Simulation summary

Compound  Space group  System  Theory  Remark  Electron affinity (EA) [eV]
chalcopyrite CuBSe2(110) surface  -  5.6 Å film  HSE06  -  4.1
Sn4PtS9Se  Cm  freestanding sheet, 2 layers  r2SCAN+D3(BJ)  doubtful  5.1
CuTa2O6(001) surface  P-1  11.9 Å film  rMS-RPBEl  not the ground state  3.7
KScSe2(11-20) surface  R3m  9.8 Å film  r2SCAN  -  2.8
Na2ZrCl6  R-3  freestanding sheet, 2 layers  r2SCAN+D3(BJ)-ATM  -  4.3
Cs2TeO2F4(010) surface  C2/m  6.3 Å film  HSE06  -  1.6
MnTiF6(001) surface  Fm-3m  7.9 Å film  r2SCAN  -  5.2
ordered Hg0.5Zn0.5Se0.25Te0.75(11-20) surface  P3m1  6.6 Å film  HSE06  -  3.7
Bi2In3SbTe9  Cm  sheet, 1 layer  r2SCAN+D3(BJ)  doubtful  5.0
ordered Cd0.4Hg0.6S0.4Te0.6(11-20) surface  R3m  6.6 Å film  HSE06  -  4.0
SrSeO3(001) surface  P2_1/m  6.2 Å film  WC  -  0.5
NdTeCl(001) surface  P4/nmm  8.0 Å film  HSE06  -  4.6